{"compound": "ordered VSeBr0.25Cl0.75", "space_group": "Cm", "method": "rVV10", "mass density [g/cm³]": 4.369, "mean NN distance [Å]": 2.482, "lattice parameter along the a axis [Å]": 12.12, "b-axis lattice constant [Å]": 7.246, "cell length c [Å]": 8.567, "conventional-cell β [°]": 134.5}